1. cubic FeCo2Pt in No. 225: GGA-PBE lowest optical phonon frequency at Γ (imaginary shown as negative) 164.2 1/cm